DFT results

OsMg3H6 (space group Amm2)
functional: r2SCAN
magnetic moment per atom: 0.00 μB/atom

Rh2PtAl2 (space group P4/mmm)
functional: r2SCAN
remark: the magnetic order is undecided
magnetic moment per atom: 0.10 μB/atom

LiBeF3 (lithium trifluoroberyllate) (space group Pnma)
functional: r2SCAN0
magnetic moment per atom: 0.00 μB/atom

SbBrF2 (space group P21)
functional: r2SCAN+D4
magnetic moment per atom: 0.00 μB/atom

double perovskite cesium sodium yttrium chloride
functional: r2SCAN+rVV10
magnetic moment per atom: 0.00 μB/atom

Th2PaIr3Pd2 (space group Cmcm)
functional: PBE
magnetic moment per atom: 0.00 μB/atom

Cs2ZnSi2As4 (space group P42/mcm)
functional: r2SCAN+rVV10
magnetic moment per atom: 0.00 μB/atom

EuCaTe2 (space group Pnma)
functional: PBE
magnetic moment per atom: 1.75 μB/atom

KCuH2 (space group I-42d)
functional: r2SCAN
magnetic moment per atom: 0.00 μB/atom

Sc4Ba3O9 (space group I4/mmm)
functional: r2SCAN
magnetic moment per atom: 0.00 μB/atom

OsMgLi3O5 (space group C2/c)
functional: r2SCAN
magnetic moment per atom: 0.00 μB/atom

AgBrCl (space group C2/m)
functional: HSEsol
magnetic moment per atom: 0.00 μB/atom

ZrNbSi (space group P-62m)
functional: r2SCAN
magnetic moment per atom: 0.06 μB/atom

IrRe2 (space group Pnma)
functional: r2SCAN
magnetic moment per atom: 0.00 μB/atom

Ca3Pa2Si10 (space group R-3m)
functional: r2SCAN
remark: the magnetic order is undecided
magnetic moment per atom: 0.07 μB/atom

CaSc2O4 (calcium scandate) (space group Fd-3m)
functional: PBE
magnetic moment per atom: 0.00 μB/atom

Pt4RbGe2 (space group R-3m)
functional: r2SCAN
magnetic moment per atom: 0.00 μB/atom

TaKO2 (space group P63/mmc)
functional: HSE06
magnetic moment per atom: 0.00 μB/atom

CdHfO3 (cadmium hafnate) (space group R32)
functional: PBE
magnetic moment per atom: 0.00 μB/atom

LiLaC2N4 (space group C2/c)
functional: r2SCAN
magnetic moment per atom: 0.00 μB/atom

Au3TeBr (space group P21/m)
functional: r2SCAN+rVV10
magnetic moment per atom: 0.00 μB/atom

alpha-ThSi2-type lanthanum digermanide
functional: r2SCAN
magnetic moment per atom: 0.00 μB/atom

Na4Cu3MnO12 (space group Cm)
functional: r2SCAN
magnetic moment per atom: 0.10 μB/atom

NiCeLi (space group Pnma)
functional: r2SCAN
remark: the magnetic order is undecided
magnetic moment per atom: 0.33 μB/atom

Mg3CuO4 (space group I4/mcm)
functional: r2SCAN
magnetic moment per atom: 0.00 μB/atom

Zn2Ag2MgTm (space group C2221)
functional: r2SCAN
remark: 4f moments left out
magnetic moment per atom: 0.00 μB/atom

MgNiO6H6 (space group R3)
functional: r2SCAN+rVV10
magnetic moment per atom: 0.00 μB/atom

Sr2Ir3Zn14 (space group R-3m)
functional: r2SCAN
magnetic moment per atom: 0.00 μB/atom

NaLa2SbO6 (space group R-3)
functional: r2SCANh
magnetic moment per atom: 0.00 μB/atom

Ag2HgBr4 (silver tetrabromomercurate) (space group Fd-3m)
functional: r2SCAN+rVV10
magnetic moment per atom: 0.00 μB/atom

RbSiF5 (space group Ima2)
functional: PBE0
magnetic moment per atom: 0.00 μB/atom

CoCd2BaO5 (space group I4/mcm)
functional: r2SCAN
magnetic moment per atom: 0.00 μB/atom